Q: What does SevenNet-0 (machine-learned potential) give for Hg₂Be₃Se₃Te₂ (No. 8) (ε_[010] = +2%, uniaxial)?
A: The energy relative to the unstrained cell is 1.392 meV/atom and the uniaxial stress, positive in tension is 0.916 GPa.

Q: What does PET-OMAD-S (machine-learned potential) give for Sc₃InAl₂N₆ (No. 38) (ε = +2.4% along [010], all other strain components zero)?
A: The energy relative to the unstrained cell is 6.028 meV/atom and the uniaxial stress, positive in tension is 7.185 GPa.